First-principles data

## Sr2RhO4 (I41/acd)
DFT-r2SCAN results
remark: the magnetic order is undecided
maximum atomic magnetic moment μ_max: 0.52 Bohr magnetons
net magnetization: 0.12 T
magnitude of the spin polarisation of the Fermi-level density of states: 100 %
magnetic energy difference ΔE = E_other − EFM (lowest-energy other order): 1 meV per magnetic atom